According to PBEsol, interstitial F at the coincidence interface of Si-terminated CoSi2(111) with β-Si3N4(0001) (one solute atom per 0.49 nm², matched at 4:1 surface cells, rotated by 0°, Si3N4 strained by -1.2% and -1.2%) (remark: not checked against measurements; an idealized interface, with no sites tried inside the Si3N4) has an interstitial segregation energy from bulk CoSi<sub>2</sub> at the lowest-energy segregation site (negative if exothermic) of -2.80 eV.
According to r2SCAN, interstitial F at the Σ11 (113)[1-10] symmetric tilt grain boundary in fluorite CoSi2 (one solute atom per 0.94 nm²) (remark: not checked against measurements) has an interstitial segregation energy from bulk CoSi<sub>2</sub> at the lowest-energy segregation site (negative if exothermic) of -2.79 eV.